r2SCAN + spin-orbit coupling predicts that InSrI$_2$Br (space group Cmcm) has a r2SCAN E$_g$ w/ SOC of 3.03 eV.

r2SCAN meta-GGA predicts that Rb2S2O3·H2O (space group C2/m) has an electron occupation of the 2p subshell per oxygen atom of 4.9 and a normalized first moment of the occupied O 2p projected density of states about the VBM of -3.86 eV.

r2SCAN meta-GGA predicts that Pt$_5$Mn (space group P-62m) has a density of states at the Fermi level with spin-orbit coupling of 1.31 per eV per atom and a cohesion energy calculated with SO coupling of 5.07 eV atom⁻¹.

HSE06 hybrid DFT predicts that K3Na2OsO6 (space group C2/m) has a calculated band gap E$_g$ of 1.34 eV.

r2SCAN+rVV10 gives BiAgLa$_2$ (space group P4/mmm) a lanthanum site moment of 0.25 μ_B.

r2SCAN meta-GGA gives Ti2SnS4 (space group C2/m) a stiffness matrix element C$_{46}$ of -13.2 GPa.

r2SCAN+rVV10 gives Sr$_2$GeSe$_4$ (space group P2$_1$/m) an electric field gradient V$_{zz}$ at Ge of 1.61 ×10²¹ V/m², an EFG asymmetry parameter η at the Ge site of 0.23, a magnitude of C$_Q$(Ge) of 7.63 MHz and a Ge NQR frequency ν$_{NQR}$ (highest line) of 1.27 MHz.

r2SCAN meta-GGA predicts that Ir$_2$LaSi (space group Cmcm) has a V/N of 19.0 A^3/atom.

r2SCAN+rVV10 gives GaSr$_3$As$_3$ (space group Pnma) an average QTAIM charge of Sr of 1.43 e, an average QTAIM charge of Ga of 0.49 e and an average QTAIM charge of As of -1.59 e.

r2SCAN+U gives CuMn(PO4)2 (space group P21/m) a formation energy per atom of -1.99 eV atom⁻¹.

r2SCAN meta-GGA gives Zn$_4$CuNi (space group C2/m) a stiffness matrix element C$_{46}$ of -1.5 GPa.

r2SCAN meta-GGA gives LaIr2Ge2 (space group P4/nmm) an electron occupation of the 4s subshell per germanium atom of 1.4, an occupied Ge 4s band center relative to the Fermi level of -9.36 eV, an electron occupation of the 4p subshell per germanium atom of 2.8 and an occupied Ge 4p band center relative to the Fermi level of -3.92 eV.

r2SCAN+rVV10 gives GdUTe6 (space group Amm2) a V/N of 30.5 A^3/atom.

r2SCAN+rVV10 gives Rb$_4$GeWSe$_6$ (space group P1) an energy above hull (E$_{hull}$) of 76 meV atom⁻¹, an energy of cohesion of 3.64 eV atom⁻¹, a density of 4.38 g cm⁻³ and a ΔE$_f$ with SOC of -0.967 eV atom⁻¹.

r2SCAN meta-GGA gives Cu2Ge2As3P (space group C2) a magnitude of C$_Q$(Ge) of 5.00 MHz, a Ge NQR frequency ν$_{NQR}$ (highest line) of 0.816 MHz, an electric field gradient V$_{zz}$ at P of -6.10 ×10²¹ V/m² and an EFG asymmetry parameter η at the P site of 0.91.

r2SCAN+rVV10 gives Tl3Y2SbS6 (space group C2/m) a stiffness matrix element C$_{11}$ of 94.8 GPa, a stiffness matrix element C$_{12}$ of 27.9 GPa, a stiffness matrix element C$_{13}$ of 34.7 GPa, a stiffness matrix element C$_{22}$ of 95.2 GPa, a stiffness matrix element C$_{23}$ of 34.8 GPa and a stiffness matrix element C$_{33}$ of 83.1 GPa.